Formula & Method & Remark & Free energy of adsorption with harmonic vibrational contributions at 200 °C and 10 Pa [eV] & Free energy of adsorption with harmonic vibrational contributions at 300 °C and 10 Pa [eV] & Free energy of adsorption with harmonic vibrational contributions at 400 °C and 10 Pa [eV] \\
\hline
Zn(N(CH3)2)(C2H5) adsorbed on Mo(110) & r2SCAN+rVV10//rev-vdW-DF2 & the same calculation in rev-vdW-DF2 missed its lab check on binding energies & -1.65 & -1.38 & -1.11 \\